Calculated properties

Formula & System & Functional & Remark & Result \\
\hline
Cl at the Cu Σ3 (112)[1$\bar{1}$0] symmetric tilt GB (fcc) & X_Cu substitutional at the GB, distance to GB plane 0.9 Å, one X atom per 0.63 nm² & r2SCAN meta-GGA & this method missed its lab check & segregation energy from a substitutional site in bulk Cu (negative if bound) -0.57 eV \\
Mg solute at the Cu(111)∥bcc-Ta(110) CSL interface & area per solute 0.78 nm², surface cell ratio 14:10, relative rotation 10.2°, residual Ta strain 3.1% / -2.7% & RPBE & not checked against measurements; an idealized interface, with no sites tried inside the Ta & segregation energy from a substitutional site in bulk Cu (negative if bound) (most stable site) -0.21 eV \\
Ti at the Cu(111)‖3C-SiC(111) coincidence interface, SiC being Si-terminated & substituting at the most open Cu lattice site, areal density one solute per 0.72 nm², 13:9 cell matching, rotation angle 13.9°, SiC in-plane strains of -1.4% and -1.4% & r2SCAN meta-GGA & not checked against measurements; an idealized interface, with no sites tried inside the SiC & segregation energy from a substitutional site in bulk Cu (negative if bound) -0.41 eV \\
Ag at the coincidence boundary between Cu (111) and hexagonal wurtzite AlN (000$\bar{1}$) terminated by N & area per solute 0.72 nm², supercell with 13:9 surface cells, rotation angle 13.9°, in-plane strains in AlN of -2.2% and -2.2% & DFT (PBEsol) & not checked against measurements; an idealized interface, with no sites tried inside the AlN & segregation energy from a substitutional site in bulk Cu (negative if bound) (most stable site) -0.38 eV \\
Cl at the coincidence interface of Cu(111) with Ti-terminated TiN(111) & substituting on the most open Cu site, one solute atom per 0.66 nm², matched at 4:3 surface cells, rotated by 30°, TiN strained by -2.4% and -2.4% & r2SCAN meta-GGA & not checked against measurements; an idealized interface, with no sites tried inside the TiN & segregation energy from a substitutional site in bulk Cu (negative if bound) -1.07 eV \\
Ru at the Cu/TaN coincidence phase boundary, (111) plane of Cu against the N-terminated (0001) plane of WC-type TaN & solute in place of Cu, 0.8 Å away from the interface plane, areal density one solute per 0.66 nm², 4:3 cell matching, rotation angle 30°, TaN in-plane strains of -0.6% and -0.6% & r2SCAN meta-GGA & not checked against measurements; an idealized interface, with no sites tried inside the TaN & segregation energy from a substitutional site in bulk Cu (negative if bound) -0.24 eV \\
Mn at the coincidence interface of Cu(111) with β-Si3N4(0001) & substituting on the most compressed Cu site, one solute atom per 0.50 nm², matched at 9:1 surface cells, rotated by 0°, Si3N4 strained by -0.3% and -0.3% & r2SCAN meta-GGA & not checked against measurements; an idealized interface, with no sites tried inside the Si3N4 & segregation energy from a substitutional site in bulk Cu (negative if bound) 0.07 eV \\